Computed values

## SnAu₂Pd₄ [P1]
r2SCAN results
states at the Fermi level: 0.32 per eV per atom

## SnNiMg₁₄ [P-6m2]
r2SCAN results
states at the Fermi level: 0.34 per eV per atom

## Ni₂Y₃Si₃ [Cmcm]
r2SCAN results
states at the Fermi level: 0.31 per eV per atom

## Rh₂Ba₃ [R-3]
r2SCAN results
states at the Fermi level: 0.47 per eV per atom

## Ga₄Pt₅Ca₂ [Fmmm]
r2SCAN results
states at the Fermi level: 0.28 per eV per atom

## Y2Co3 [Immm]
r2SCAN results
states at the Fermi level: 0.53 per eV per atom

## Mo₄W₅Ta₄ [C2/m]
r2SCAN results
states at the Fermi level: 0.42 per eV per atom

## Al₉Ir₃Sr₂ [Cmcm]
r2SCAN results
states at the Fermi level: 0.28 per eV per atom

## Zn₂AgSr₃Ba₃ [P-62m]
r2SCAN results
states at the Fermi level: 0.80 per eV per atom

## InRh₄As₃ [Imm2]
r2SCAN results
states at the Fermi level: 0.24 per eV per atom

## ZrPdBaS₃ [P2₁/m]
r2SCAN results
states at the Fermi level: 0.037 per eV per atom

## InRu₂Y₅ [I4/mcm]
r2SCAN results
states at the Fermi level: 0.67 per eV per atom